{"compound": "Mg₂NbPd₃", "space_group": "P4/mmm", "method": "DFT (PBEsol)", "single-crystal elastic constant C33 [GPa]": 159.4, "single-crystal elastic constant C44 [GPa]": 85.87, "νH": 0.304, "longitudinal sound velocity vl (polycrystalline) [km s⁻¹]": 5.068, "isotropic aggregate VS [km s⁻¹]": 2.691, "Debye temperature from elastic constants [K]": 358.9}
{"compound": "HgZnS₂", "space_group": "Cm", "system": "(010) surface, 5.9 Å thin film", "method": "HSE06 hybrid DFT", "electron affinity (EA) [eV]": 3.95}